LiYZrON2 (Imm2) / r²SCAN+rVV10 / modulus of elasticity in shear: 98 GPa / E-modulus: 244 GPa
CuSnO3 (Ibca) / r²SCAN+U / largest site-resolved magnetic moment: 0.72 Bohr magnetons / μ0M: 0.00 T / ferromagnetic stabilization energy relative to the lowest competing magnetic order: -5 meV per magnetic atom